Simulation summary

formula & space group & case & method & remark & result \\
\hline
CsNaTlBi & No. 160 & Se$_{\mathrm{Bi}}$ center, 1 in 8 & r²SCAN+D3(BJ)-ATM & - & calculated gap between filled and empty levels 0.170 eV \\
TiPdPb & F-43m & neutral Ti-on-Pd antisite, 24-atom cell & PBEsol & doubtful: the moment doesn't fit the electron count, so bands are partly filled on this k-mesh & calculated gap between filled and empty levels 0.000 eV \\
Al$_{6}$PAs$_{3}$Sb$_{2}$ & No. 156 & Vac$_{\mathrm{Al}}$ (q = 0) center (site 5 of 6), 48-atom cell & r²SCAN+D4 & - & calculated gap between filled and empty levels 0.000 eV \\
ordered CdSnAs$_{0.5}$Sb$_{1.5}$ & No. 5 & Cd$_{\mathrm{As}}$ (q = 0) center, 32-atom cell & r2SCAN & - & calculated gap between filled and empty levels 0.000 eV \\
In$_{4}$NP$_{3}$ & No. 25 & - & PBEsol & - & calculated gap between filled and empty levels 0.000 eV \\
GdNbO$_{4}$ & No. 15 & Eu$_{\mathrm{Gd}}$ center, 1 in 4 & HSE06 & - & calculated gap between filled and empty levels 3.562 eV; net spin moment of the cell 27 μB; largest spin moment on one atom 6.940 μB \\
NaCu$_{2}$H$_{2}$Se$_{2}$O$_{10}$ & No. 12 & Vac$_{\mathrm{O}}$ (q = 0) center (site 2 of 4), 34-atom cell & HSE06 & - & calculated gap between filled and empty levels 0.000 eV; net spin moment of the cell 2 μB; largest spin moment on one atom 0.628 μB \\
K2NaCrF6 & Fm-3m & neutral K vacancy, 30-atom cell & r2SCAN & - & calculated gap between filled and empty levels 0.000 eV \\
NaCl-type SnTe & - & Se$_{\mathrm{Sn}}$ center, 1 in 16 & PBEsol & - & calculated gap between filled and empty levels 0.000 eV \\
chalcopyrite CdGeAs$_{2}$ & No. 122 & Sr$_{\mathrm{Cd}}$ center, 1 in 8 & MS0 & - & calculated gap between filled and empty levels 0.000 eV \\
CsIn$_{3}$ & No. 119 & Ge$_{\mathrm{In}}$ center (5-fold site), 11.1% Ge & HSE06 & - & calculated gap between filled and empty levels 0.000 eV \\
RbCuCl$_{3}$ & No. 139 & Vac$_{\mathrm{Rb}}$ (q = 0) center, 40-atom cell & HSE12s & - & calculated gap between filled and empty levels 0.000 eV; net spin moment of the cell 1 μB \\
BaPt$_{2}$P$_{3}$ & No. 14 & - & BEEF-vdW & - & calculated gap between filled and empty levels 0.166 eV \\
BiSb$_{11}$Te$_{12}$ & No. 12 & far pair & r²SCANh & doubtful & calculated gap between filled and empty levels 0.137 eV \\
CsAgAu2Se2 & C2/m & neutral Au vacancy, 36-atom cell & r²SCAN+D3(BJ) & - & calculated gap between filled and empty levels 0.000 eV \\
Sn$_{3}$Ge$_{4}$S$_{3}$Te$_{4}$ & No. 8 & As$_{\mathrm{Te}}$ center (site 1 of 4), 25% As & r2SCAN & - & calculated gap between filled and empty levels 0.000 eV \\
ordered CrSeCl$_{0.5}$I$_{0.5}$ & No. 25 & - & LDA & - & calculated gap between filled and empty levels 0.000 eV \\
In$_{5}$Al$_{2}$As$_{7}$ & No. 1 & Cd$_{\mathrm{Al}}$ center (site 2 of 2), 1 in 4 & LDA & - & calculated gap between filled and empty levels 0.000 eV \\
ordered Cd$_{0.8}$Hg$_{0.2}$S$_{0.6}$Te$_{0.4}$ & No. 8 & - & PBEsol & - & calculated gap between filled and empty levels 0.000 eV \\
rock-salt InN & Fm-3m & - & vdW-DF2 & - & calculated gap between filled and empty levels 0.000 eV \\
ScNi$_{2}$B & No. 153 & Ag$_{\mathrm{Ni}}$ center, 1 in 18 & PBEsol & - & calculated gap between filled and empty levels 0.000 eV \\
ordered Ge$_{0.25}$Si$_{0.75}$ & No. 156 & Vac$_{\mathrm{Ge}}$ (q = 0) center (site 2 of 2), 32-atom cell & HSE06 & - & calculated gap between filled and empty levels 0.000 eV \\
In5AlN5As & P3m1 & Ge substituting for Al, 1 in 4 & r²SCAN+rVV10 & doubtful: the moment doesn't fit the electron count, so bands are partly filled on this k-mesh & calculated gap between filled and empty levels 0.000 eV \\
ScVCr$_{2}$O$_{6}$ & No. 146 & H$_{\mathrm{i}}$ (q = 0) center, 40-atom cell & HSE06 & - & calculated gap between filled and empty levels 0.449 eV; net spin moment of the cell 15 μB; largest spin moment on one atom 2.576 μB \\
Pb$_{4}$Sn$_{3}$S$_{4}$Se$_{3}$ & No. 8 & As$_{\mathrm{S}}$ center (site 3 of 4), 1 in 12 & HSE06 & - & calculated gap between filled and empty levels 0.000 eV \\
GaSb & - & S$_{\mathrm{Sb}}$ center, 1 in 16 & LDA & - & calculated gap between filled and empty levels 0.000 eV \\
Al$_{2}$NP & No. 156 & Sn$_{\mathrm{P}}$ center (site 2 of 2), 1 in 8 & HSE06 & - & calculated gap between filled and empty levels 0.000 eV; largest spin moment on one atom 0.023 μB \\
NaMnO$_{4}$ & No. 14 & Vac$_{\mathrm{Na}}$ (q = 0) center, 24-atom cell & B3LYP & - & calculated gap between filled and empty levels 1.655 eV; net spin moment of the cell 1 μB; largest spin moment on one atom 0.385 μB \\
ordered WS$_{0.25}$Te$_{1.75}$ & No. 8 & S$_{\mathrm{i}}$ (q = 0) center, 24-atom cell & rev-vdW-DF2 & - & calculated gap between filled and empty levels 0.151 eV \\
Pb$_{3}$SnS$_{4}$ & No. 38 & Sn$_{\mathrm{S}}$ (q = 0) center (next to 3 Pb and 2 Sn), 24-atom cell & TASK & - & calculated gap between filled and empty levels 0.059 eV \\
La6SiGe2Se3 & C2/m & neutral Si-on-Ge antisite, 36-atom cell & r2SCAN & - & calculated gap between filled and empty levels 0.000 eV \\
Zr$_{2}$Pt$_{3}$S$_{5}$Se$_{5}$ & No. 156 & - & HSE06+D3(BJ) & - & calculated gap between filled and empty levels 0.133 eV; calculated widest gap near the Fermi level 0.579 eV \\